Formula	Space group	Functional	Formation energy [eV/atom]
MgHg2Cd2Te5	I-4m2	r2SCAN+rVV10	-0.47
Sr3Ge2O7	I4/mmm	r2SCANh	-2.58
Fe9ZnGe2	P4/mmm	r²SCAN	-0.05
Tl2MnCl4	P2_1/m	r2SCAN+rVV10	-1.39